Within HISS, V_O near the a-SiO2/a-InGaZnO4 interface, model 2 (1.8 Å into the amorphous SiO2 from interface 1, total charge 0, reaction: Si-Si + a free H atom → Si• + H-Si, or a bridge of H) (remark: one path at one site in one model; may include a change elsewhere in the stack; not checked against measurements) is found to have an energy of the initial state relative to the neutral site alone and a free H atom of 0.15 eV, an energy of the transition state relative to the neutral site alone and a free H atom of 0.22 eV and an energy of the final state relative to the neutral site alone and a free H atom of -2.48 eV.